Computed values

gaseous Ti(NMe2)2(OH)2, name: bis(dimethylamido)dihydroxotitanium / ωB97M-V//ωB97X-D3(BJ) / Ti 3d component of the MO hosting the attached electron after geometry relaxation of the anion 86 % / O 2p component of the MO hosting the attached electron after geometry relaxation of the anion 4 % / portion of the geometry-optimised anion's extra-electron orbital falling outside the shells occupied in the free atoms 6 % / excess-electron orbital RMS radius (optimised anion) 1.2 Å
gaseous TiCl2Br, name: bromodichlorotitanium / ωB97M-V//ωB97X-D3(BJ) / Ti 3d component of the MO hosting the attached electron after geometry relaxation of the anion 84 % / Br 4p component of the MO hosting the attached electron after geometry relaxation of the anion 6 % / Cl 3p component of the MO hosting the attached electron after geometry relaxation of the anion 4 % / portion of the geometry-optimised anion's extra-electron orbital falling outside the shells occupied in the free atoms 6 % / excess-electron orbital RMS radius (optimised anion) 1.2 Å
gaseous TiCl4(PH3), name: tetrachloro(phosphine)titanium / ωB97M-V//ωB97X-D3(BJ) / Ti 3d component of the MO hosting the attached electron after geometry relaxation of the anion 75 % / Cl 3p component of the MO hosting the attached electron after geometry relaxation of the anion 17 % / portion of the geometry-optimised anion's extra-electron orbital falling outside the shells occupied in the free atoms 8 % / excess-electron orbital RMS radius (optimised anion) 1.3 Å
gaseous TiF2(OH), name: difluoro(hydroxo)titanium / ωB97M-V//ωB97X-D3(BJ) / Ti 3d component of the MO hosting the attached electron after geometry relaxation of the anion 65 % / Ti 4s component of the MO hosting the attached electron after geometry relaxation of the anion 31 % / excess-electron orbital RMS radius (optimised anion) 1.7 Å